At the r2SCAN with semicore states level, a Zn atom (bonded to 4 O at 1.94 to 2.11 Å) in amorphous In-Ga-Zn oxide (In:Ga:Zn = 1:3:2) (defect-free, quenched sample 2) (remark: such values missed their lab check; a learned potential made the glass) shows a ⁶⁷Zn quadrupole coupling C_Q (eQV_zz/h) of 24.0 MHz.